Simulation summary

A neutral vacancy on the K sublattice (V(K)) in Zn2SrK2S4 [No. 12] (27-atom simulation cell) was studied in r2SCAN meta-GGA (remark: doubtful), where its total magnetic moment per cell equals 0.333 μB and its maximum spin magnetic moment on a single atom equals 0.039 μB.

A Sr-for-K substitution (Sr(K)) (site 2 of 2) in HgPbK2Cl6 [No. 146] (substituted fraction x = 1/6) was studied in HSE06 hybrid DFT, where its calculated widest band gap in the vicinity of the Fermi level equals 1.278 eV, its calculated HOMO-LUMO gap equals 0.933 eV, its total magnetic moment per cell equals 1 μB and its maximum spin magnetic moment on a single atom equals 0.456 μB.

Within r2SCAN meta-GGA, Al2Ta3W3 [No. 25] is found to have a ΔEf of -0.14 eV/atom.

CuYSi3 [No. 10] was studied in HSE06 hybrid DFT, where its D(E) averaged from about 0.2 eV below to about 0.2 eV above EF equals 0.137 states/eV per atom.

Neutral interstitial Ni (Ni(i)) in Ni5Ge3 [No. 193] (32-atom simulation cell) was studied in MS-B86bl, where its D(E) averaged from about 0.4 eV below to about 0.4 eV above EF equals 0.446 states/eV per atom.

A neutral H interstitial in Na10SrSn12 [I-43m] (46-atom cell, from the pure elements) was studied in HSE06 hybrid DFT (remark: doubtful: it includes the strain energy of another functional's geometry), where its E_f equals 0.95 eV.

Within DFT-LDA, the (10-10) surface of Zr8NO2 [P-3m1] (17.5 Å film) (remark: doubtful: it includes the strain energy of another functional's geometry) is found to have an E_surf of 1.78 J m⁻².

Ga2NP [R3m] was studied in vdW-DF-cx, where its calculated HOMO-LUMO gap equals 0.000 eV.

Within r2SCAN meta-GGA, the (010) surface plane of AlGaNSb [No. 9] (3.7 Å thick) is found to have an electron affinity (EA) of 3.52 eV.

Within r2SCAN meta-GGA, CoBaSe2O8 [No. 12] (remark: doubtful: two programs disagree under PBEsol) is found to have a calculated VBM–CBM gap of 1.70 eV.

Within r2SCAN meta-GGA, Ag3TeSeS2F [No. 8] is found to have an effective mass of electrons of 0.54 m₀.

The (001) surface plane of InRhLa4 [No. 15] (11.2 Å thick) was studied in r2SCAN meta-GGA, where its E_surf equals 0.84 J m⁻².

MoTiN2 [No. 164] was studied in DFT (PBEsol), where its D(E) averaged from about 0.4 eV below to about 0.4 eV above EF equals 0.368 states/eV per atom.

Pd10Mn [No. 12] was studied in GAM, where its total magnetic moment per atom equals 0.65 μB per atom.

Within BEEF-vdW, Bi6O3GeS5 [No. 67] (pair in the middle configuration) (remark: doubtful: it includes the strain energy of another functional's geometry) is found to have a pairwise interaction energy ΔE_int (positive = repulsive) of 0.028 eV.

Within HSE12s, Rh5Hf4Sc [No. 123] is found to have a calculated VBM–CBM gap of 0.00 eV.

Within DFT (PBEsol), SnAuCu [No. 216] is found to have a D(E) averaged from about 0.2 eV below to about 0.2 eV above EF of 0.341 states/eV per atom, a ⟨vF⟩ of 12.00 10⁵ m/s, an isotropic shear modulus μ (Hill approximation) of 19.10 GPa, an aggregate Young's modulus Y (VRH) of 54.09 GPa, an elastic tensor component C11 of 130.0 GPa and an elastic tensor component C12 of 95.31 GPa.

Ni8Pt [No. 139] was studied in DFT (PBEsol), where its D(E) averaged from about 0.2 eV below to about 0.2 eV above EF equals 1.639 states/eV per atom, its degree of spin polarisation around EF equals -74.77 % and its maximum spin magnetic moment on a single atom equals 0.692 μB.

Ag2TcI6 [R-3] was studied in r2SCAN+rVV10, where its lattice parameter along the a axis equals 7.257 Å, its lattice parameter c equals 18.72 Å, its density ρ equals 6.275 g/cm3, its mean nearest-neighbour distance equals 2.768 Å and its average interlayer spacing equals 6.239 Å.

The (001) surface plane of BaHfS3 (barium hafnium sulfide) [No. 62] (13.8 Å thick) was studied in r2SCAN meta-GGA (remark: doubtful: it includes the strain energy of another functional's geometry), where its E_surf equals 0.65 J m⁻².

The (11-20) surface of KGeO6I [P312] (7.6 Å film) was studied in TM, where its calculated VBM–CBM gap equals 1.42 eV.

The (110) surface plane of Nb2TiAs [No. 82] (14.4 Å thick) was studied in optB88-vdW, where its D(E) averaged from about 0.2 eV below to about 0.2 eV above EF equals 0.920 states/eV per atom.

SnZrHf2S8 [No. 6] was studied in PET-OMAD-S+D3(BJ) (machine-learned potential), where its ΔEf equals -1.40 eV/atom.

Si3Ge2C [No. 36] was studied in r2SCAN meta-GGA, where its density ρ equals 3.989 g/cm3, its mean nearest-neighbour distance equals 2.074 Å, its lattice parameter along the a axis equals 10.87 Å, its cell length b equals 6.256 Å, its lattice parameter c equals 5.915 Å and its mean C–neighbor distance (4 nearest neighbors) equals 1.935 Å.

A B-for-C substitution (B(C)) (next to 5 Hf and 1 Mo) in MoHf3C4 [No. 2] (substituted fraction x = 1/16) was studied in HSE06 hybrid DFT, where its substitution energy equals 0.66 eV.

CuAg [No. 129] was studied in r2SCAN meta-GGA, where its D(E) averaged from about 0.2 eV below to about 0.2 eV above EF equals 0.283 states/eV per atom.

An O-for-N substitution (O(N)) (site 3 of 4) in W3V2CN4 [No. 38] (substituted fraction x = 1/20) was studied in BEEF-vdW (remark: doubtful: the average over energy may be far from the value at the Fermi level itself, and can even change the other way), where its D(E) averaged from about 0.4 eV below to about 0.4 eV above EF equals 0.422 states/eV per atom.

The (10-10) surface plane of CuPt3Y2 [No. 194] (14.1 Å thick) was studied in DFT (PBEsol), where its work function Φ equals 3.53 eV.

Pb substituting for Ge in LaPtGeSi [P21/m] (1 in 8) was studied in AM05 (remark: doubtful: it includes the strain energy of another functional's geometry), where its substitution energy equals 1.19 eV.

A neutral vacancy on the O sublattice (V(O)) in Cu3CaO4 [No. 223] (32-atom simulation cell) was studied in r2SCAN meta-GGA, where its D(E) averaged from about 0.4 eV below to about 0.4 eV above EF equals 0.380 states/eV per atom.

A slab model of the (001) surface of Pt2Ta (approximately 8 Å in thickness, {11-20}-oriented in the parent hexagonal frame, niobium in place of the outermost tantalum) was studied in HSE03, where its work function Φ equals 3.87 eV.

Ni5Ca [No. 191] was studied in r2SCAN+rVV10, where its D(E) averaged from about 0.4 eV below to about 0.4 eV above EF equals 1.040 states/eV per atom, its degree of spin polarisation around EF equals -65.57 % and its maximum spin magnetic moment on a single atom equals 0.609 μB.